First-principles data

DFT (r2SCAN) predicts that LiErP<sub>4</sub>O<sub>12</sub> (C2/c) has an effective hole mass along the crystallographic c axis of 12 mₑ, a hole effective mass along a* of 20 mₑ and a hole eff. mass (b direction) of 23 mₑ.
r2SCAN+rVV10 gives Ra<sub>2</sub>HgO<sub>2</sub>Br<sub>2</sub> (C2/m) a m<sub>h</sub>* (10° from a) of 3.2 mₑ, a hole eff. mass (b direction) of 5.2 mₑ and an effective hole mass along a direction tilted 10° from the normal to the a–b plane of 18 mₑ.
r2SCAN+rVV10 predicts that Cs<sub>2</sub>AuNbS<sub>4</sub> (Fddd) has an effective hole mass parallel to a of 1.1 mₑ, an effective hole mass along the crystallographic c axis of 1.2 mₑ and a hole eff. mass (b direction) of 3.8 mₑ.
DFT (r2SCAN) gives BaAl<sub>2</sub>SiS<sub>6</sub> (P1) a hole effective mass at 13° from [111] of 1.3 mₑ, a hole effective mass at 12° from [10−1] of 2.9 mₑ and a hole effective mass at 13° from [1−11] of 5.6 mₑ.
DFT (r2SCAN) gives PbPuF<sub>6</sub> (R-3m) a basal-plane hole effective mass of 2.2 mₑ and an effective hole mass along the crystallographic c axis of 2.4 mₑ.
DFT (r2SCAN) gives Sc(SO<sub>4</sub>)Cl (P4/nmm) a basal-plane hole effective mass of 5.7 mₑ and an effective hole mass along the crystallographic c axis of 8.8 mₑ.
r2SCAN+rVV10 gives Cd5Ga2Se8 (I-4m2) a basal-plane hole effective mass of 0.92 mₑ and an effective hole mass along the crystallographic c axis of 0.91 mₑ.
r2SCAN+rVV10 predicts that C<sub>14</sub>H<sub>12</sub>Cl<sub>4</sub>Sn (C2/c) has a hole eff. mass (b direction) of 1.2 mₑ and an effective hole mass along the crystallographic c axis of 11 mₑ.
r2SCAN+U+rVV10 predicts that KCoI<sub>3</sub> (P6<sub>3</sub>/mmc) has a basal-plane hole effective mass of 0.93 mₑ and an effective hole mass along the crystallographic c axis of 1.6 mₑ.
r2SCAN+rVV10 predicts that CdH<sub>3</sub>SI<sub>3</sub> (Pm) has an effective hole mass along the crystallographic c axis of 1.2 mₑ, a hole eff. mass (b direction) of 1.3 mₑ and a hole effective mass along a* of 37 mₑ.
r2SCAN+rVV10 gives ordered Cs<sub>0.5</sub>Rb<sub>0.5</sub>Cl<sub>3</sub> (P2/m) a hole effective mass at 23° from [101] of 4.9 mₑ, a hole effective mass at 2° from [10−1] of 7.8 mₑ and a hole eff. mass (b direction) of 10 mₑ.
r2SCAN+rVV10 gives ZnInGaSe<sub>3</sub>S (P1) a hole effective mass at 16° from [1−1−1] of 0.56 mₑ, a hole effective mass at 15° from [1−11] of 0.86 mₑ and a hole effective mass at 17° from [11−1] of 2.2 mₑ.
r2SCAN+rVV10 predicts that BaSnS<sub>3</sub> (C2/c) has a hole eff. mass (b direction) of 0.37 mₑ, a hole effective mass at 2° from [10−1] of 1.1 mₑ and a hole effective mass at 5° from [101] of 4.2 mₑ.
r2SCAN+U gives MnVF<sub>5</sub> (Immm) an effective hole mass along the crystallographic c axis of 7.0 mₑ.
r2SCAN+U+rVV10 predicts that ordered Ba<sub>0.5</sub>Ca<sub>0.5</sub>MnCl<sub>4</sub> (P-3) has a basal-plane hole effective mass of 13 mₑ.
r2SCAN+rVV10 gives Cs<sub>2</sub>KYCl<sub>6</sub> (P2<sub>1</sub>/c) an effective hole mass along a direction tilted 4° from the normal to the a–b plane of 9.0 mₑ, a hole eff. mass (b direction) of 14 mₑ and a m<sub>h</sub>* (4° from a) of 15 mₑ.